LDA gives tetragonal Li2LuCl5 (I4/m, no. 87) (-2.25% axial strain along [110] at fixed cross-section) a strain energy of 1.723 meV per atom and a tension-positive uniaxial stress of -1.011 GPa. GGA-PBE gives cubic Ca3PCl3 (+1.2% [110]/[001] shear strain) a strain energy of 0.265 meV per atom and a shear stress τ of 0.264 GPa. PET-OMat-S (machine-learned potential) gives rhombohedral ordered Si0.5Ge0.3Sn0.2 (R3m, no. 160) (-0.75% (0001) biaxial strain) a strain energy of 1.123 meV per atom and a mean in-plane stress σ_∥ (positive = tensile) of -1.014 GPa. Tersoff (force field) gives Ge3Si (Pmn21) (+1.5% uniaxial strain along [001], other dimensions held) a strain energy of 2.423 meV per atom and a tension-positive uniaxial stress of 2.345 GPa. PBEsol+D3 predicts that trigonal Se (-1.6% (0001) biaxial strain) has a strain energy of 1.432 meV per atom and a mean in-plane stress σ_∥ (positive = tensile) of -0.997 GPa. PET-OMAD-S (machine-learned potential) gives rhombohedral Hf3Nb2CN4 (R-3m, no. 166) (+5.4% [1-100]/[0001] shear strain) a strain energy of 19.90 meV per atom and a shear stress τ of 10.75 GPa. Stillinger-Weber (force field) predicts that a freestanding sheet of ordered W0.5Mo0.5S2 (biaxial in-plane strain ε = +1.5%) has a strain energy of 5.516 meV per atom and an average in-plane stress σ_2D (+ tensile, − compressive) of 2.015 N/m. GGA-PBE gives Li2TaNbO6 (R-3) (-4.5% biaxial strain in the (11-20) plane) a strain energy of 49.26 meV per atom and a mean in-plane stress σ_∥ (positive = tensile) of -16.66 GPa. GGA-PBE gives monoclinic Ag5CuSn2 (Pm, no. 6) (+2% (001) biaxial strain) a strain energy of 3.311 meV per atom. SevenNet-l3i5 (machine-learned potential) gives hexagonal Rh6B2Sn5 (P-62m, no. 189) (+1.6% axial strain along [11-20] at fixed cross-section) a strain energy of 2.411 meV per atom and a tension-positive uniaxial stress of 2.807 GPa. LDA predicts that CaMgFeH6 (F-43m) (+1.5% biaxial strain in the (110) plane, other dimensions held) has a strain energy of 1.793 meV per atom and a mean in-plane stress σ_∥ (positive = tensile) of 2.634 GPa. GGA-PBE predicts that Hg5Zn3S7Se (P3m1) (-0.5% biaxial strain in the (11-20) plane) has a strain energy of 0.342 meV per atom and a mean in-plane stress σ_∥ (positive = tensile) of -0.404 GPa.